Calculated properties

With Boltzmann equation in r2SCAN, we obtain for BaCu2O4 (I41/a) (temperature: 300) a BTE-calculated mean phonon thermal conductivity κ_ph at 300 K using the r²SCAN functional of 7.54 W/mK, a 300 K lattice thermal conductivity (LTC) in the lowest-κ direction from r2SCAN Boltzmann transport calculations of 6.78 W/mK, a lattice thermal conductivity anisotropy ratio κ_max/κ_min at 300 K (BTE, r2SCAN) of 1.17, an average phonon broadening relative to mode frequency at 300 K from the BTE with the r2SCAN functional of 1.71 % and a fractional contribution of intermode tunnelling to κ_ph at T = 300 K from the phonon Boltzmann equation in r2SCAN of 4.19 %.
Calculations on CsTmCoS3 (Cmcm) with r2SCAN+DMFT at 600 K with no U on the anions, paramagnetic, at long wavelengths yield a zero-frequency electronic refractive index n(0) within DMFT of 2.30.
Calculations on CsWOF6 (Cm) with r2SCAN+rVV10 yield an atomic volume of 16.4 Å^3/atom.
With DFT (r2SCAN), we obtain for VS3 (Pnnm) a crystallographic density D_x of 3.23 g/cm³, a formation energy ΔE_cp relative to the most competing phases of 89 meV atom⁻¹ and a cohesive energy per atom of 4.10 eV/atom.
Calculations on KVMo2Se6 (P-62m) with DFT (r2SCAN) yield a magnetic moment of 0.00 Bohr magnetons per atom.
Calculations on ullmannite-type BiIrTe with r2SCAN+rVV10 yield a magnetic moment of 0.00 Bohr magnetons per atom.
Calculations on Al2Si7C7N2 (P3m1) (temperature: 300, grain: 20) with DFT (r2SCAN) yield a phonon thermal conductivity along the c axis at 300 K from r2SCAN Boltzmann transport calculations of 194.41 W/mK.
Calculations on La2HfO5 (Pnma) with hybrid DFT (HSE06) yield a calculated E_gap of 5.57 eV.
With r2SCAN+rVV10, we obtain for ordered W0.5Mo0.5S2 (P-6m2) an enthalpy of formation of -0.95 eV/atom.
With DFT (r2SCAN), we obtain for CuZnSe2 (R3m) an atomic volume of 21.4 Å^3/atom.
Calculations on Au2Bi3 (P63/mmc) with r2SCAN+rVV10 yield a magnetic moment of 0.00 Bohr magnetons per atom.
With r2SCAN+rVV10, we obtain for CsSn2I5 (Cmmm) a magnetic moment of 0.00 Bohr magnetons per atom.